DFT results

formula	space group	system	method	result
Sr2ZnPAs	-	(100) film, ~14 Å thick, indexed on the ordered crystal's axes, outermost P replaced by Sb	DFT (PBEsol)	work function 3.38 eV
CsCo2Se2	I4/mmm	Br substituting for Se, 1 in 10	PET-OMat-S (machine-learned potential)	substitution energy 0.85 eV